Simulation summary

| Compound | Space group | System | Method | Remark | Result |
|---|---|---|---|---|---|
| Co5Pt4Pd | P4/mmm, #123 | Pt-site Au (site 1 of 2), 25% Au | DFT (PBE) | - | DOS within ~0.4 eV of EF 1.177 states/eV per atom; spin polarisation near the Fermi level -67.44 %; total magnetization of the cell 10.76 Bohr magnetons; maximum site-projected spin moment 1.933 Bohr magnetons |
| TaMoSe4 | P-6m2, #187 | Se-site Br (next to 3 Ta), 1 in 16 | DFT (PBE) | - | DOS within ~0.4 eV of EF 0.248 states/eV per atom |
| palladium | Fm-3m, #225 | neutral single vacancy, 27-atom cell | DFT (PBE) | doubtful | DOS within ~0.4 eV of EF 1.629 states/eV per atom |
| NaCu2 | Fd-3m | neutral Na vacancy, 48-atom cell | DFT-LDA | - | DOS within ~0.4 eV of EF 0.261 states/eV per atom |
| Fe2Pt3Ni3 | P-4m2, #115 | - | DFT (PBE) | - | DOS within ~0.4 eV of EF 0.946 states/eV per atom; spin polarisation near the Fermi level -49.76 %; maximum site-projected spin moment 3.106 Bohr magnetons |
| W2MoReSe8 | Pmm2, #25 | - | vdW-DF | - | DOS within ~0.4 eV of EF 0.233 states/eV per atom |
| 1T-tantalum disulphide | P-3m1, #164 | S-site P, 1 in 18 | r²SCAN+D3(BJ) | - | DOS within ~0.4 eV of EF 0.425 states/eV per atom |
| ordered W0.5Mo0.5Te2 | P21/m, #11 | Te-site P (site 4 of 4), 12.5% P | r²SCAN+D3(BJ) | - | DOS within ~0.4 eV of EF 0.351 states/eV per atom |
| NbTi3Si3Ge | Pm, #6 | neutral Si on the Ti site (site 3 of 3), 32-atom cell | DFT (PBEsol) | - | DOS within ~0.4 eV of EF 0.552 states/eV per atom |
| Ni2Al5 | R-3m, #166 | Al-site Si (site 2 of 3), 1 in 20 | DFT (PBE) | - | DOS within ~0.4 eV of EF 0.385 states/eV per atom |
| W14TaMo | I-42m, #121 | - | RPBE | - | DOS within ~0.4 eV of EF 0.431 states/eV per atom |
| ordered Sn0.375Si0.625 | P3m1, #156 | Si-site P (site 5 of 5), 5% P | DFT (PBEsol) | doubtful | DOS within ~0.4 eV of EF 0.213 states/eV per atom |
| Zr3Ga2 | P4/mbm, #127 | Ga-site Cd, 1 in 12 | DFT (PBEsol) | - | DOS within ~0.4 eV of EF 1.086 states/eV per atom |
| IrCo2NiAl4 | P4/mmm | Fe substituting for Ni, 1 in 4 | DFT (PBEsol) | - | DOS within ~0.4 eV of EF 0.414 states/eV per atom; spin polarisation near the Fermi level 8.50 %; maximum site-projected spin moment 0.609 Bohr magnetons |
| NbWS2Se2 | - | 2D form | DFT (PBEsol) | doubtful | DOS within ~0.4 eV of EF 0.481 states/eV per atom |
| Li2CuSn | F-43m, #216 | - | rSCAN | - | DOS within ~0.4 eV of EF 0.249 states/eV per atom |
| 6R-calcium disilicide | R-3m, #166 | - | DFT (PBE) | - | DOS within ~0.4 eV of EF 0.180 states/eV per atom |
| VSnS4 | P2/m, #10 | Sn-site Al, 1 in 4 | DFT-LDA | not the ground state | DOS within ~0.4 eV of EF 0.500 states/eV per atom; total magnetization of the cell 0.000 Bohr magnetons; maximum site-projected spin moment 0.631 Bohr magnetons |
| ZrN | P63/mmc | - | DFT (PBEsol) | - | DOS within ~0.4 eV of EF 0.370 states/eV per atom |
| ordered PtS0.25SeTe0.75 | Pm, #6 | - | DFT-LDA | - | DOS within ~0.4 eV of EF 0.513 states/eV per atom |
| HfWN2 | P-6m2, #187 | N-site O, 1 in 18 | DFT (PBE) | - | DOS within ~0.4 eV of EF 0.398 states/eV per atom |
| Cu3Sn | P63/mmc, #194 | - | DFT-LDA | - | DOS within ~0.4 eV of EF 0.256 states/eV per atom |
| Ti3CN2 | C2/m, #12 | neutral Ti vacancy (site 2 of 4), 36-atom cell | r2SCAN meta-GGA | - | DOS within ~0.4 eV of EF 0.283 states/eV per atom |
| Pd6GeSi2 | P31m, #157 | - | LAK | - | DOS within ~0.4 eV of EF 0.206 states/eV per atom |
| HfZr2AlC4 | Pmmm | Nb substituting for Zr, 25% Nb | r2SCAN meta-GGA | - | DOS within ~0.4 eV of EF 0.271 states/eV per atom |
| TiSnTaS6 | P3m1, #156 | neutral S vacancy (site 3 of 6), 36-atom cell | DFT (PBEsol) | - | DOS within ~0.4 eV of EF 0.255 states/eV per atom |
| Hf3CN2 | P-3m1, #164 | N-site B, 25% B | DFT (PBE) | - | DOS within ~0.4 eV of EF 0.282 states/eV per atom |
| NbTi3Si4 | Pmmm, #47 | neutral Ti vacancy (next to 8 Si and 4 Ti), 32-atom cell | r2SCAN meta-GGA | - | DOS within ~0.4 eV of EF 0.569 states/eV per atom |
| LiNS3 | R-3c, #167 | - | DFT (PBE) | - | DOS within ~0.4 eV of EF 0.187 states/eV per atom |
| Zr2CN | P4/mmm, #123 | neutral Zr vacancy (next to 2 C and 4 N), 32-atom cell | r2SCAN meta-GGA | - | DOS within ~0.4 eV of EF 0.187 states/eV per atom |
| WCrB8 | C2/m, #12 | neutral B vacancy (site 3 of 4), 30-atom cell | DFT (PBEsol) | - | DOS within ~0.4 eV of EF 0.253 states/eV per atom |
| HfZr3N4 | Pm-3m | - | r2SCAN meta-GGA | - | DOS within ~0.4 eV of EF 0.321 states/eV per atom |